Computed values

At the r2SCAN+rVV10 level, C6H4ClNO2 (P1) shows a computed smallest direct gap of 3.618 eV.